When rutile SnO$_{2}$(110) with 6.2 H/nm² adsorbed on the clean surface (1.29 nm² surface cell) is calculated with r2SCAN+rVV10 (remark: a rebuilt layer, which a real surface needn't reach; electrons probably enter the slab's conduction band, so it's sensitive to the cell and method; from a provisional projection; sensitive to the slab's thickness), the mean ICOHP for H-O pairs where the added H binds to 1 O is -9.29 eV and the mean ICOBI per H–O bond, added H with 1 O neighbors is 0.79.

When α-quartz SiO2(10-10) with 7.6 vicinal silanols per nm², after adsorbing 0.8 HF per nm² (1.31 nm² surface cell) is calculated with r2SCAN+rVV10 (remark: from a provisional projection), the mean ICOHP for H-O pairs where the added H binds to 1 O is -9.26 eV and the mean ICOBI per H–O bond, added H with 1 O neighbors is 0.82.